First-principles data

formula, symmetry, theory, result
CsGdCoO3, Cmcm, r2SCAN+U, Gd quadrupolar coupling constant CQ (absolute value) 656 MHz; highest Gd NQR frequency 348 MHz; zz component of the Co electric-field-gradient tensor in its principal axis system 9.18 ×10²¹ V/m²; Co-site field-gradient asymmetry parameter 0.49; Co quadrupolar coupling constant CQ (absolute value) 93.3 MHz; highest Co NQR frequency 19.5 MHz
Ga4Zn2Sc3, C2/m, r²SCAN, heat of formation -0.60 eV/atom
PtRuFeV, Pmmm, r²SCAN, shear modulus of elasticity 106 GPa; E-modulus 273 GPa; Poisson's ratio ν 0.28; density 12.2 g/cc; modulus of hydrostatic compression 210 GPa; universal anisotropic index 1.2
Al3Y2La, P4/mmm, r²SCAN, L* (CIELAB colour) 83; a* -1; b* (CIELAB color) 2; colour coordinate C* (CIELAB) 2
WVHf, Imma, r²SCAN, D(EF) 1.33 per eV per atom
Ag5NaF8, C2, r²SCAN, avg. Bader vol. (Na) 7.9 Å3; avg. Bader vol. (Ag) 16.0 Å3; avg. Bader vol. (F) 12.2 Å3
Ag6ZnGa8, R-3, r²SCAN, Ag 4d projected DOS at the Fermi level (states/eV per Ag atom) 0.057; Zn 3d projected DOS at the Fermi level (states/eV per Zn atom) 0.003; Ga 4s projected DOS at the Fermi level (states/eV per Ga atom) 0.088; Ga 4p projected DOS at the Fermi level (states/eV per Ga atom) 0.29
La5Co2Sb, I4/mcm, r²SCAN, zz component of the Co electric-field-gradient tensor in its principal axis system 3.66 ×10²¹ V/m²; Co-site field-gradient asymmetry parameter 0.50; Co quadrupolar coupling constant CQ (absolute value) 37.2 MHz; highest Co NQR frequency 7.76 MHz; zz component of the Sb electric-field-gradient tensor in its principal axis system -0.99 ×10²¹ V/m²; Sb-site field-gradient asymmetry parameter 0.93
Pd8Si2Te, C2/m, r²SCAN, "plasma energy ħω_p 4.48 eV; root-mean-square Fermi velocity 6.11 ×10⁵ m/s; ρ0 × λ 15.7 ×10⁻¹⁶ Ω m²; lowest Drude plasma frequency 3.74 eV; ωp,max 4.88 eV; ρ × λ (best axis) 14.2 ×10⁻¹⁶ Ω m²"
ScPdLaS3, P21/m, r²SCAN, spectral reflectance R(λ) at 450 nm 34 %; spectral reflectance R(λ) at 550 nm 32 %; spectral reflectance R(λ) at 633 nm 31 %; spectral reflectance R(λ) at 650 nm 31 %
Ac2CeCs3O6, C2/m, r2SCAN+U, electron effective mass along b 0.49 m_0; electron mass 4° off the a-axis 0.51 m_0; electron effective mass at 4° from the normal to the ab plane 0.68 m_0
InBa2TeS5, Cmc21, r2SCAN+rVV10, DOS at the Fermi level (SOC included) 0.07 per eV per atom